Calculated properties

At the r2SCAN+rVV10 level, Y2Se2S(0 1 1) (Immm) (terminated by Se over Y) shows a surface energy of 0.5 J/m².